DFT results

Q: What does transition-state theory on HSE06-D3(BJ)//r²SCAN+rVV10 give for the etch step SOCl2(g) → Cl (on 1 Zn) + SOCl (on 1 S) (SOCl2 breaking its S-Cl bond) on bare cubic zinc-blende ZnS(110) (A = 1.22 nm² per surface cell) (remark: not checked against measurements; the saddle may be that of another motion)?
A: The lg(r/s⁻¹) per free surface site at 600 °C, starting from the gas at a pressure of 1 Torr is 3.5, the log10 of the rate constant (s⁻¹) from the adsorbed state at 25 °C is 7.4, the log10 of the rate constant (s⁻¹) from the adsorbed state at 250 °C is 9.7 and the log10 of the rate constant (s⁻¹) from the adsorbed state at 600 °C is 11.0.

Task: estimate the LDA on r²SCAN+rVV10 geometries result for a free-standing (100) slab of polar orthorhombic (Pca21) ZrO₂ with 6 cation layers (polar axis c, bare 1×2 supercell (51 Å²), 1 La_Zr and 1 F_O in the second cation layer) (remark: not checked against measurements).
Answer: solution energy of La taking up hexagonal La₂O₃ and HF and giving off monoclinic ZrO₂ and H₂O -1.251 eV per La and doping-induced change in the vacuum level difference (dopant-side surface minus opposite surface) 0.50 eV